Calculated properties

Compound & Space group & System & Method & Remark & Result \\
\hline
SiCl$_2$F adsorbate on a Si/Ti-terminated (131) slab of C54-type TiSi$_2$ (bulk axes a < b < c) & - & - & rev-vdW-DF2 & some starts fell apart, so it may be short-lived & nearest-neighbour Si_ads–Ti_surf distance 2.55 Å; shortest silicon-silicon bond from adsorbate to surface 2.82 Å; nearest-neighbour Cl_ads–Ti_surf distance 2.42 Å; d_F–Si of the adsorbed species 1.61 Å; d$_{max}$(Si-Cl) within the adsorbate 2.36 Å \\
clean Rh(111) surface & - & N atom (in C8H24N4Ta; bonded to 2 C and Ta; N-C 1.44 to 1.46 Å, N-Ta 2.04 Å) of reacted Ta(NMe2)5 (split into C8H24N4Ta (on Rh) and C2H6N (on Rh)), adsorbate coverage of 1.01 per nm² & PBEsol ΔSCF on r2SCAN+rVV10 geometries & its lab check passed, but had no case like this; other products may be lower & nitrogen 1s electron binding energy below the Fermi level after calibration against a single experimental peak 398.07 eV \\
magnesium-doped tetragonal Hf$_{0.5}$Zr$_{0.5}$O$_2$ (space group P42/nmc) with Mg on 3.12% of its cation sites and compensating vacancies on 1.56% of its O sites & - & Zr$_{16}$Hf$_{15}$MgO$_{63}$ SQS supercell, one configuration, matched to the polar phase's (001) plane at 0% biaxial strain, own lowest-energy orientation & r2SCAN & the same calculation in r2SCAN+rVV10 missed its lab check; the cell is held, and may deform if free; linear only in small fields & direction-averaged clamped-strain static permittivity 82.1; clamped static out-of-plane κ for a fourfold axis lying in the film plane 140.5; smallest principal static relative permittivity, strain-clamped 18.8; second-largest principal static permittivity at constant strain 85.1; largest principal static relative permittivity ε^S 142.5 \\
La-substituted m-phase Hf$_{0.5}$Zr$_{0.5}$O$_2$ (P21/c) with a La cation fraction of 6.25% and a compensating O-vacancy fraction of 1.56% & - & Hf$_{15}$Zr$_{15}$La$_2$O$_{63}$ SQS supercell, one configuration, matched to the polar phase's (001) plane at +3% biaxial strain, own lowest-energy orientation & LDA & not checked against measurements & computed energy gap (counting any defect levels) 3.5 eV \\
H$_3$PO$_4$ attack on an Al(OH)F(H$_2$O)-OAl(OH)$_2$(H$_2$O) cluster representing Al$_2$O$_3$ with Al–O bond rupture in aqueous medium & - & 3 extra explicit H2O, [etchant] = 1 M, incoming ligand coordinates to the metal first & LC-ωPBE-D3(BJ)/SMD//B3LYP-D4 & this method missed its lab check; includes the metal's uptake of water; the metal may hold too few waters; forms with a further bridge, which can be much lower, were left out & reactant-complex free energy at 25 °C, referenced to the free reactants -19.5 kJ/mol; relative Gibbs energy of TS1 (Al-O formation, 25 °C, separated reactants taken as zero) 0.4 kJ/mol; ΔG of the intermediate vs. separated reactants (bond intact, new ligand other than H2O on the metal, 25 °C) -63.5 kJ/mol; ΔG(TS2, Al–O cleavage + H transfer) vs. separated reactants at 25 °C -18.5 kJ/mol; G(product complex) − G(separated reactants) at 25 °C -34.0 kJ/mol \\
vapor-phase oxidative addition (OA) step RhCl₃ + HCl → RhHCl₄ & - & - & ωB97X-D3(BJ) & - & length of the reacting Cl–H bond in the second reactant 1.28 Å; Mayer's bond order for the reacting chlorine-hydrogen bond in the second-listed reactant 0.99; chlorine partial charge in reactant 2 (Hirshfeld scheme) -0.13 e \\
gas-phase dissociative electron attachment e⁻ + CH2C≡CH → C2H + CH2⁻ & - & parent molecule: propargyl radical & PBE0-D3(BJ)//ωB97X-D3(BJ) & not checked against measurements & thermochemical onset at 0 K 5.90 eV \\
amorphous InGaZnO_x (In/Ga/Zn molar ratio 3/1/2) & - & O atom (bonded to 2 In and 1 Ga; 2.60 Å from the defect) at an O vacancy (charge 0; the missing O was bonded to 2 In, 1 Ga and 1 Zn; nearest metals In at 1.5 Å, In at 1.7 Å, Ga at 2.3 Å, Zn at 2.9 Å and Ga at 3.4 Å) & LAK on r2SCAN geometries & such values missed their lab check; a learned potential made the glass; includes a lasting rearrangement of the glass & ¹⁷O C_Q 4.66 MHz \\
amorphous Al$_2$O$_3$ with 7.2 OH/nm² & - & reaction [C5H7O2]* + Mo(cht)(CO)3 → [C5H7O2]Mo(cht)(CO)2* + CO (Mo(cht)(CO)3 = tricarbonyl(cycloheptatriene)molybdenum) at a full inhibitor layer of acetylacetone (enol) (bound by Hacac + OH* → C5H7O2* + H2O; 3.6 per nm²), 1.11 nm² surface unit cell & rev-vdW-DF2//r2SCAN+rVV10 & not checked against measurements; an unconfirmed saddle; one patch of a glass that a learned potential made; the slab has a lower form & apparent barrier (transition state vs. separated reactants) 1.10 eV; ΔE‡ (from the adsorbed state) 1.70 eV \\
IrAl & Pm-3m & free-standing 1.53 nm diameter [110] nanowire, 58 atoms per repeat, as Al29Ir29, 300 K, current along the wire & PBEsol + non-self-consistent spin-orbit coupling on rescaled r2SCAN geometries & not checked against measurements; functionals differ widely on its moments; its moments gain little, and may vanish with more k-points; the k-mesh may miscount a channel & ballistic quantum conductance at ΔE$_F$ = -0.2 eV 9.55 G₀; ballistic quantum conductance at ΔE$_F$ = -0.1 eV 9.65 G₀; ballistic quantum conductance at ΔE$_F$ = +0.1 eV 8.58 G₀; ballistic quantum conductance at ΔE$_F$ = +0.2 eV 6.89 G₀ \\
amorphous SiO2 with 4.1 OH per nm² & - & reaction O-H* + HfCp2Cl2 → O-Hf(C5H5)Cl2* + CpH (HfCp2Cl2 = dichlorobis(cyclopentadienyl)hafnium) at a full inhibitor layer of acetic acid (bound by AcOH + OH* → C2H3O2* + H2O; 3.4 per nm²), 1.45 nm² cell & r2SCAN+rVV10 & a spectator ligand has slipped on or left its metal; one patch of a glass that a learned potential made; the slab has a lower form & length of the reacting H–C bond in the transition-state structure 1.32 Å; length of the reacting Hf–O bond in the transition-state structure 2.43 Å; length of the reacting O–H bond in the transition-state structure 1.35 Å; transition-state Hf···C separation, minimum of 5 reacting pairs 2.50 Å; TS Hf–C distance (reacting, longest of 5) 2.66 Å \\
monoclinic gallium oxide & - & Hg incorporated on the Ga sublattice, 6-coordinate Ga site, mean Ga–O bond length 2.00 Å, spin-only moments 2 μB (charge +1) and 1 μB (charge 0) & HSE06 & such values missed their lab check & emission linewidth at 0 K for electron capture by the +1 charge state 0.46 eV \\
In-Zn-O in the amorphous phase (In:Zn at. ratio 1:1) & - & O atom (bonded to 2 In and 2 Zn; to 3 In and 1 Zn without the defect; 2.37 Å from the defect) at an O vacancy holding one H (charge +1; as H on metal; the missing O was bonded to 1 In and 3 Zn; nearest metals Zn at 1.9 Å, Zn at 2.0 Å, Zn at 2.1 Å, Zn at 2.7 Å and In at 3.0 Å) & HSE06 on r2SCAN geometries & such values missed their lab check; a learned potential made the glass; includes a lasting rearrangement of the glass & ¹⁷O C_Q -2.24 MHz \\
a-Si$_3$N$_4$ with 4.3 NH$_2$/nm² and 4.3 NH/nm² & - & reaction [C5H7O2]* + Mo(PhEt)2 → [C5H7O2]Mo(PhEt)* + PhEt (Mo(PhEt)2 = bis(ethylbenzene)molybdenum) at a full inhibitor layer of acetylacetone (enol) (bound by Hacac + NH2* → C5H7O2* + NH3; 3.4 per nm²), less one molecule per cell,, surface cell area 1.16 nm², p = 10 Pa & transition-state theory on HSE06-D3(BJ)//r2SCAN+rVV10 & not checked against measurements; from a constrained structure, not a true saddle; its edge-sharing tetrahedra may be unusually reactive; one patch of a glass that a learned potential made; the slab has a lower form; the top may be a constrained point on the way into the layer; with estimated vibrations & log10 of the reactive sticking coefficient at 250 °C -15.6 \\
O vacancy with Mg in place of Hf beside it near the interface of amorphous HfO2 on amorphous InGaZnO4 & - & 0.0 angstroms inside the HfO$_2$ (amorphous) from interface 1 & HISS & one site in one model; shallow levels aren't counted; includes a wider rearrangement of the stack & only stable charge state within the gap of amorphous InGaZnO$_4$ 0.00 e \\
gas-phase reaction SiF2(OH)2 → SiF2(OH) + OH & - & - & a collision-limit estimate on ωB97M(2)//PBE0-D3(BJ) & not checked against measurements & log10 of the upper limit to the high-pressure-limit rate constant (s⁻¹) at 200 °C -45.3; log10 of the upper limit to the high-pressure-limit rate constant (s⁻¹) at 300 °C -34.3; log10 of the upper limit to the high-pressure-limit rate constant (s⁻¹) at 400 °C -26.5 \\
vapor-phase elimination of atomic O from RuOCl to give RuCl & - & - & PBE0-D3(BJ)//ωB97X-D3(BJ) & not checked against measurements; a ground state's spin is unsure & bond strength (BDE, 0 K) 4.59 eV \\
the reaction Ru(tmm)(CO)3* → Ru(CH2C(CH)CH2)(CO)3* + H* on Ru(0001) precovered with 3.1 tmm per nm² & - & 1.59 nm² cell, tmm: trimethylenemethane & RPBE//rev-vdW-DF2 & it binds differently on the clean surface & transition-state destabilisation relative to the clean surface, both energies referenced to the gas (positive = less stable) 4.37 eV \\
SiOI + I⁺ + 2e⁻ channel in the electron ionization of gas-phase SiOI$_2$ & - & - & B2GP-PLYP-D3(BJ)//ωB97X-D3(BJ) & not checked against measurements & thermochemical onset at 0 K 12.97 eV \\
freestanding (100)-oriented antipolar Pbca HfO$_2$ thin film with a thickness of 3 cation layers & - & indexed with a = 10.0 Å, b = 5.2 Å, c = 5.0 Å, no adsorbates & r2SCAN+rVV10 & not checked against measurements; it may have no barrier to the lower form; only metastable; the k-mesh can miss a band edge & ionization potential (IP) at the face with the higher vacuum level 7.29 eV; ionisation potential referenced to the lower of the two faces' vacuum levels 7.04 eV; electron affinity (EA) at the higher-vacuum-level face 3.46 eV; electron affinity χ at the face with the lower vacuum level 3.22 eV; computed energy gap (counting any surface states) 3.8 eV \\
CH$_3$C adlayer on the Al-terminated θ-CuAl$_2$(001) surface & - & 1.46 nm² surface supercell & rev-vdW-DF2 & not checked against measurements; the surface itself rearranges & E$_f$ per adsorbate at 5.5 nm⁻² (average, referenced to CH$_4$(g) and H$_2$(g)) 1.40 eV; E$_f$ per adsorbate at 6.8 nm⁻² (average, referenced to CH$_4$(g) and H$_2$(g)) 1.68 eV; E$_f$ per adsorbate at 8.2 nm⁻² (average, referenced to CH$_4$(g) and H$_2$(g)) 1.84 eV; E$_f$ per adsorbate at 8.9 nm⁻² (average, referenced to CH$_4$(g) and H$_2$(g)) 2.04 eV; E$_f$ per adsorbate at 9.6 nm⁻² (average, referenced to CH$_4$(g) and H$_2$(g)) 2.21 eV; E$_f$ per adsorbate at 10.9 nm⁻² (average, referenced to CH$_4$(g) and H$_2$(g)) 2.48 eV \\
O_i at the Al$_3$Sc(111)/TiN(111) CSL interface (Ti-terminated TiN) & - & 0.87 nm² of interface per solute atom, surface cell ratio 1:4, relative rotation 0°, residual TiN strain -3.4% / -3.4% & r2SCAN & this method missed its lab check; an idealized interface, with no sites tried inside the TiN; the conductor would break within itself first & solute-induced change in the work of separation per solute atom in the Rice-Wang model, solute on the TiN side after fracture (negative = embrittling) -1.95 eV; change in Griffith work of interfacial separation due to the solute, per unit area, solute on the TiN free surface after cleavage -0.36 J/m^2 \\
EtSH adsorbed on bare AlN(10-10) & - & coverage 1.08 per nm², intact & ωB97M-V//r2SCAN+rVV10 & not checked against measurements; at best metastable, as a reacted form is lower in r2SCAN+rVV10 & E$_{ads}$ (negative for stable adsorption) -1.41 eV \\
7 C atoms per nm² between two MnP-type NiSi(010) crystals & - & from bottom to top, no twist between close-packed directions & LAK + Landauer transport & the same calculation in r2SCAN missed its lab check on sharp joins of pure metals; an idealized interface; a lower structure may exist & area-normalized resistance 3.22 fΩ m²; average reflection probability R 64.1 %; ballistic Landauer conductance per unit area 0.1992 ×10¹⁵ S/m² \\